| Formula | Space group | System | Method | Remark | Result | measured |
|---|---|---|---|---|---|---|
| CuInS2 | #62 | (110)-oriented surface, 9.2-Å-thick slab | hybrid DFT (HSE06) | - | mean nearest-neighbor separation 2.305 Å; film thickness (nucleus to nucleus) 10.36 Å; minimum distance between any two atoms 2.139 Å | - |
| Ba2RuInO6 | #225 | - | DFT (r2SCAN) | not the ground state | largest on-site spin moment 1.759 Bohr magnetons | - |
| Co2AgCu | #166 | (11-20)-oriented surface, 5.2-Å-thick slab | DFT (PBEsol) | - | surface energy per unit area 1.73 J m⁻² | - |
| La3Y3ScSe8 | R-3m | - | WC | - | mean density of states in a window of roughly ±0.4 eV centred on EF 0.520 states/eV per atom | - |
| Ca3Bi3As2PSeS2 | P1 | - | LDA (VWN) | - | calculated E_gap 0.94 eV | - |
| Ta5B2Si | #69 | Sn_Si center, substitution level 1/4 | DFT (PBEsol) | - | mean density of states in a window of roughly ±0.4 eV centred on EF 0.341 states/eV per atom | - |
| Sr2PdCuAs4 | #38 | (010)-oriented surface, 11.0-Å-thick slab | DFT (PBEsol) | - | work function φ 3.73 eV | - |
| Zr3Zn4In2 | #12 | (001)-oriented surface, 14.7-Å-thick slab | hybrid DFT (HSE06) | - | mean density of states in a window of roughly ±0.2 eV centred on EF 0.334 states/eV per atom | - |
| CsHg2TlTe2Se2 | #5 | - | LAK | - | me* 0.31 mₑ | - |
| Hf2Nb2TiC5 | #160 | V_Hf⁰ center (site 2 of 2), 40-atom host supercell | r2SCAN+SOC | - | mean density of states in a window of roughly ±0.4 eV centred on EF 0.225 states/eV per atom | - |
| Ta8Au | I4/mmm | (110) surface, 13.6 Å film | hybrid DFT (HSE06) | - | calculated E_gap 0.00 eV | - |
| ordered ZrBr0.5Cl2.5 | #38 | Se_Cl center (site 1 of 3), substitution level 1/20 | r2SCAN+D3(BJ) | - | a-axis lattice constant 6.080 Å; cell length b 10.99 Å; unit-cell parameter c 6.544 Å; mean dopant–neighbour distance over the 2 closest atoms 2.556 Å; change in cell volume per atom 0.173 % | - |
| MnPt7Si2 | #139 | - | DFT (r2SCAN) | not the ground state | mean density of states in a window of roughly ±0.2 eV centred on EF 0.406 states/eV per atom; spin polarization around the Fermi energy -6.35 %; largest on-site spin moment 4.241 Bohr magnetons | - |
| IrCo6Ni5 | #71 | (001)-oriented surface, 15.7-Å-thick slab | DFT (r2SCAN) | - | work function φ 4.55 eV | - |
| MgSiO3 ilmenite | - | - | PBE0 | - | calculated widest band gap in the vicinity of the Fermi level 8.883 eV; calculated ε(lowest unoccupied) − ε(highest occupied) 8.883 eV | MgSiO3 (enstatite, Pbca): band gap 8.8 eV (300 K, normal-incidence specular reflectance) |
| Y6GaAs2 | - | (10-10) film, about 14 Å thick (on the ordered crystal's own axes), with Lu for the outermost Y | DFT (PBEsol) | - | work function φ 3.03 eV | - |
| Nb14MoRh | #123 | V_Nb⁰ center (site 2 of 5), vs. pure elements, 32 atoms/cell | DFT (r2SCAN) | - | defect formation energy 2.44 eV | - |
| KBa2BiO5 | #71 | - | DD-r2SCANH | - | calculated E_gap 4.15 eV | - |
| Ca4N2BrI | R-3m | (11-20) surface, 3.7 Å film | HISS+SOC | - | calculated lowest direct bandgap 2.266 eV | - |
| Zn4HgSeTe4 | P1 | - | hybrid DFT (HSE06) | - | calculated E_gap 1.62 eV | - |
| CaAgAl6 | #123 | Ga_Al center (4-fold site), substitution level 1/24 | DFT (PBEsol) | - | mean density of states in a window of roughly ±0.4 eV centred on EF 0.271 states/eV per atom | - |
| TaPt | - | (110)-cut slab, ~9 Å slab cut parallel to the {11-22} planes of the hexagonal parent structure | hybrid DFT (HSE06) | - | calculated E_gap 0.00 eV | - |
| Mg4Ag5Bi | #123 | (110)-oriented surface, 7.1-Å-thick slab | DFT (PBEsol) | - | work function φ 4.06 eV | - |
| BaI4 | P-1 | (100) surface, 11.5 Å film | DFT (LDA) | - | calculated lowest direct bandgap 1.543 eV | - |
| MgTeMoO6 | #18 | isolated sheet, 2-layer-thick film | hybrid DFT (HSE06) | - | electron affinity 4.57 eV | - |
| HfNiBi | #51 | - | PBEsol+DMFT | - | largest long-lived d-shell local moment in the paramagnetic state 0.040 Bohr magnetons; max. instantaneous d moment 1.033 Bohr magnetons; quasi-particle mass in units of the bare band mass 1.065 | - |
| Sr3Cr2O8 | R-3m | neutral N interstitial, 26-atom cell, from the pure elements | r2SCAN+rVV10 | doubtful: it includes the strain energy of another functional's geometry | defect formation energy 6.72 eV | - |
| CdZn4SeTe4 | Imm2 | (100) surface, 4.3 Å film | HSEsol | - | VBM depth below vacuum 6.06 eV | - |
| BaPtZn | P63/mmc | - | r2SCAN+SOC | doubtful | mean density of states in a window of roughly ±0.4 eV centred on EF 0.395 states/eV per atom | - |
| W2Ru3Co3 | #187 | - | hybrid DFT (HSE06) | - | mean density of states in a window of roughly ±0.4 eV centred on EF 0.473 states/eV per atom | - |
| SbS | #164 | S_Sb⁰ center (site 3 of 3), 36-atom host supercell | rev-vdW-DF2 | - | mean radial shift ⟨Δr⟩ of the defect's first neighbours (negative if inward) 0.030 Å; largest atomic shift in the host crystal 0.098 Å | - |
| TaMoCo5Pt | #1 | - | DFT (PBEsol) | - | mean density of states in a window of roughly ±0.4 eV centred on EF 0.837 states/eV per atom; spin polarization around the Fermi energy -9.20 %; largest on-site spin moment 0.524 Bohr magnetons | - |